DFT results

1. single Na adatom on the Ni(100) surface: RPBE (remark: the same calculation in r2SCAN+rVV10 missed its lab check on barriers) hopping diffusion barrier E_hop along the lowest-barrier direction 0.073 eV
2. Ru2Al3 intermetallic [I4/mmm], vacancy-assisted Ni migration, substitutional on the Al site, paired with V_Al: r2SCAN (remark: this method missed its lab check; an upper bound) Ea for diffusion at constant cv 0.89 eV
3. gaseous WO2(NEt2)2, name: bis(diethylamido)dioxotungsten: r2SCAN-D4//ωB97X-D3(BJ) (remark: not checked against measurements) vertical ionization potential 7.68 eV, adiabatic IP 7.57 eV, AEA 0.39 eV, E(neutral) − E(anion) at the anion's equilibrium geometry 1.36 eV
4. hexagonal gallium nitride, Be–Fe defect pair (Be(i)–Fe(Ga)), charge +1, Cs symmetry, local vibrational mode: the highest of 7: RPBE at r2SCAN's lattice harmonic frequency ω 922 cm^-1
5. hydroxylated hexagonal La2O3(0001) surface at a coverage of 10.0 OH nm⁻², C atom (in C12H29N3Ta; bonded to 3 H and C; one of 7 alike) of the adsorbed product of the step O-H* + Ta(NtBu)(NEt2)3 → O-Ta(NtBu)(NEt2)2* + HNEt2, coverage = 0.83/nm2: HSE06 ΔSCF on r2SCAN+rVV10 geometries (remark: its lab check passed, but had no case like this; one of several forms of this termination; the surface is metastable, as it has a lower form; the product may have lower forms; a little less sure, as it converged slowly) C 1s binding energy (referenced to the vacuum level of the adsorbate-free surface, calibrated to one measured line) 288.35 eV
6. Ni2Al3 [P-3m1], Br migration by the interstitial mechanism, at rest Br takes a site of Ni and pushes that atom out, in the fastest direction, within the (001) plane, under 1 bar each of HBr and H2, as if the solution stayed dilute and no compound formed: r2SCAN+rVV10 + harmonic transition-state theory on rescaled r2SCAN geometries and vibrations (remark: not checked against measurements; the lowest interstitial has a host atom off its site, which may take a high barrier to reach; one saddle of the network is mostly a move of host atoms, with an assumed prefactor; reaching this path from the most stable site may cost more) log₁₀[Φ/(atoms m⁻¹ s⁻¹)] at 100 °C -46.9, log₁₀[Φ/(atoms m⁻¹ s⁻¹)] at 400 °C -18.4, log₁₀[Φ/(atoms m⁻¹ s⁻¹)] at 800 °C -5.1
7. hydroxyl-terminated wurtzite ZnO(0001) with bridging OH at a surface density of 5.6 nm⁻², O atom (in C3H9O3Sn; bonded to C and Sn; one of 2 alike) of the adsorbed product of the step O-H* + Sn(OMe)4 → O-Sn(OMe)3* + MeOH, coverage = 0.92/nm2: HSE06 ΔSCF on r2SCAN+rVV10 geometries (remark: not checked against measurements; the slab has an unscreened polarization field; the product may have lower forms) core-level O 1s binding-energy shift (relative to O bonded to C and Sn in gaseous Sn(OMe)4) -3.15 eV
8. gas-phase abstraction from Nb(CH3O)5 by NH2 to form Nb(CH3O)4(HCHO) and NH3: ωB97X-D3(BJ) ΔS_rxn at 298 K and 1 bar 7.4 J/(mol K), ZPE contribution to the enthalpy of reaction 1.2 kJ mol⁻¹
9. Mo2N (dimolybdenum nitride) [I4_1/amd], Ge hopping between interstitial positions: PBEsol on r2SCAN geometries (remark: not checked against measurements; the host's order may not be its lowest; the perfect host can distort, which makes this less sure; a lower, disordered structure isn't counted) barrier to migration parallel to the (001) plane 2.26 eV, migration barrier in all three dimensions 2.75 eV, solution energy at the highest saddle point, relative to bulk Ge 6.13 eV
10. the gas-phase protolysis V(N(CH3)2)4 + HCOOH → V(N(CH3)2)3(HCOO) + HN(CH3)2: PBE0-D3(BJ)//ωB97X-D3(BJ) (remark: the same calculation in ωB97M-V missed its lab check on transition metals' reaction enthalpies) ΔH_rxn at 298 K -57.1 kJ mol⁻¹
11. a single Sb adatom on bare β-Si3N4(0001), unreacted with the surface: HSE06+D3(BJ)//r2SCAN+rVV10 (remark: the same calculation in r2SCAN+rVV10 missed its lab check; the surface is metastable, as it has a lower form) energy gain on adsorption of an isolated atom, E(slab) + E(free atom) − E(adatom/slab) 3.24 eV
12. amorphous InGaZnO_x (In/Ga/Zn molar ratio 3/2/1), O atom (neighbours Zn at 2.05 Å (which has 5 O), Ga at 2.09 Å (5 O), In at 2.23 Å (6 O), In at 2.26 Å (6 O)), pristine, quenched model 1, 1 eV broadening, energies calibrated against the measured ZnO peak: r2SCAN with half a core hole (remark: such values missed their lab check; a learned potential made the glass) oxygen K-edge XAS onset (0.25 Mb cross-section threshold) 531.45 eV, centroid energy of the O K-edge absorption spectrum between 528 and 548 eV 538.58 eV, X-ray absorption peak energy Ep (O K edge, 1st of 2 peaks) 534.0 eV, absorption peak position E_peak at the O K edge (peak 2 of 2) 538.0 eV